Calculated properties

Compound  System  Method  Force pulling the SiO₃ fragment back toward the surface at 6.58 fs [eV/Å]  Force pulling the SiO₃ fragment back toward the surface at 13.52 fs [eV/Å]  Force pulling the SiO₃ fragment back toward the surface at 22.25 fs [eV/Å]  Force pulling the SiO₃ fragment back toward the surface at 31.61 fs [eV/Å]  Force pulling the SiO₃ fragment back toward the surface at 42.15 fs [eV/Å]  Force pulling the SiO₃ fragment back toward the surface at 52.75 fs [eV/Å]
initially bare β-Si3N4(10-10), then modified (2 N replaced by 3 O: 3.0 per nm²)  recoil ejection of SiO3 from the surface, kick along the outward normal to the group SiO3 as a whole with ligands that it shared with its neighbours, which has 1 Si-N and 3 O-Si bonds to the surface and whose Si lies 1.04 Å below the highest atom, 1.32 nm² cell at 0 K, one trajectory after a recoil of 27.13 eV  r2SCAN molecular dynamics  11.51  11.03  7.33  4.53  2.31  2.36